Simulation summary

Within DFT (r2SCAN), HfPd$_2$Ti$_3$ [P4mm, tetragonal] is found to have an E$_f$ of -0.46 eV atom⁻¹.